Simulation summary

Ti6InGe (titanium indium germanide) [Amm2, #38] was studied in r2SCAN, where its electrons per atom (filled shells, Ti 3d) equals 2.9, its band centre from the Fermi level (filled shells, Ti 3d) equals -1.23 eV, its electrons per atom (filled shells, In 5s) equals 1.2, its band centre from the Fermi level (filled shells, In 5s) equals -6.50 eV, its electrons per atom (filled shells, In 5p) equals 2.8 and its band centre from the Fermi level (filled shells, In 5p) equals -2.48 eV. Within r2SCAN shifted to the HSE06 gap, Mg2Rb2HF5 [P4/mmm, #123] is found to have a refractive index at long wavelengths of 1.51, an electronic permittivity of 2.27, a refractive index at 589 nm of 1.52, a birefringence at long wavelengths of 0.011, a birefringence at 589 nm of 0.012 and a Abbe number of 76.